Calculated properties

Formula  Space group  Case  Functional  Remark  Result
(100) monoclinic Ca$_{2}$CuF$_{8}$ surface  C2/m  8.9 Å film  SevenNet-0+D3(BJ) (machine-learned potential)  -  surface energy 0.6 J/m2
WPt6Au  P4/mmm  neutral Pt-on-W antisite, 32-atom cell  r²SCAN  -  mean outward shift of the defect site's first shell of neighbours 0.043 Å; largest shift of a host atom 0.077 Å
(100) tetragonal LaRhPdIn$_{2}$ surface  P4/nmm  9.1 Å film  BLYP  -  density of states within about 0.2 eV of the Fermi level 0.630 states/eV per atom
tetragonal dilithium oxide (Li$_{2}$O)  P4$_{2}$/mnm  (001)-oriented surface, 18.4 Å film  GGA-PBEsol  -  electron affinity 1.8 eV
ZrPd2Cu  I4/mmm  (100) surface, 5.9 Å film  HSE06  -  computed band gap 0.0 eV
monoclinic BiInSb$_{2}$Te$_{6}$  Pm  -  HSE06+D3(BJ)  -  computed smallest direct gap 0.990 eV
tetragonal IrCoNi$_{2}$Al$_{4}$  I4mm  neutral aluminum on the iridium site ($\mathrm{Al_{Ir}}$), 32-atom cell, from the pure elements  r²SCAN  -  formation energy 2.3 eV
orthorhombic Ag$_{2}$Zn$_{4}$AlGaSe$_{8}$  Amm2  -  HSE06  -  density 5.219 g/cm³; mean distance to the nearest neighbour 2.452 Å; lattice constant a 8.263 Å; lattice constant b 8.261 Å; lattice constant c 11.24 Å; mean distance from Al to its 4 nearest neighbours 2.396 Å
(11$\bar{2}$0) rhombohedral Ru$_{2}$IrCo$_{4}$ surface  R3m  3.9 Å film  r²SCAN  -  density of states within about 0.2 eV of the Fermi level 1.032 states/eV per atom; spin polarisation near the Fermi level -37.98 %; largest spin moment on one atom 2.169 μB
Ba2AuO2I  R-3m  -  revTPSS  doubtful: it includes the strain energy of another functional's geometry  formation energy -1.9 eV/atom
(100) tetragonal ordered AlP$_{0.4}$Sb$_{0.6}$ surface  I$\bar{4}$m2  4.2 Å film  GGA-PBEsol  -  electron affinity 4.0 eV
AgAl3  P4/nmm  (110) surface, 10.2 Å film  EAM (force field)  -  surface energy 1.0 J/m2
RbAgHgSe2  C2/m  -  r²SCAN+D4  -  hole mass (harmonic mean over directions) 0.602 m_e
orthorhombic Al$_{2}$CoCu$_{2}$  Fmmm  -  r²SCAN  -  density of states within about 0.4 eV of the Fermi level 0.269 states/eV per atom; spin polarisation near the Fermi level 18.87 %; largest spin moment on one atom 0.784 μB
In6GaAs6Sb  Cm  Te substituting for As (site 2 of 6), 1 in 18  HSE06  -  computed gap between filled and empty levels 0.000 eV
(010) orthorhombic Y$_{3}$Pt$_{2}$PdIn$_{2}$Sn surface  Amm2  19.9 Å film  r²SCAN  doubtful  density of states within about 0.2 eV of the Fermi level 0.500 states/eV per atom
monoclinic barium indium oxide (Ba$_{2}$In$_{2}$O$_{5}$)  C2/m  magnesium atom occupying an indium lattice site ($\mathrm{Mg_{In}}$), 1 in 8  r²SCAN+rVV10  -  net spin moment of the cell 1 μB; largest spin moment on one atom 0.730 μB
(11$\bar{2}$0) hexagonal Sc$_{2}$SbTe surface  P6$_{3}$/mmc  8.2 Å film  GGA-PBEsol  -  density of states within about 0.2 eV of the Fermi level 0.683 states/eV per atom
Ca3IrSn3  P-1  neutral Ca vacancy (8-fold site), 28-atom cell  LDA  -  density of states within about 0.4 eV of the Fermi level 0.504 states/eV per atom
(100) tetragonal PtNi$_{3}$ surface  I4/mmm  3.6 Å film  optB88-vdW  -  work function 5.2 eV
Ga6N5Sb  Pm  neutral Cu interstitial, 24-atom cell, from the pure elements  SOGGA  doubtful: it includes the strain energy of another functional's geometry  formation energy 2.4 eV
roquesite (copper indium disulfide)  -  silver atom occupying an indium lattice site ($\mathrm{Ag_{In}}$), 1 in 8  r²SCAN  -  lattice constant a 5.506 Å; lattice constant c 11.12 Å; mean distance from the doped site to its 4 nearest neighbours 2.498 Å; change in volume per atom -0.665 %
MnFeCo3PtNi2  P2/m  -  vdW-DF-cx  -  magnetic moment 1.5 μB/atom
monoclinic Ca$_{2}$MnGaO$_{5}$  Cm  nitrogen atom occupying an oxygen lattice site ($\mathrm{N_{O}}$) (next to 1 Ga), 1 in 20  HSE06  doubtful: it includes the strain energy of another functional's geometry  substitution energy 4.6 eV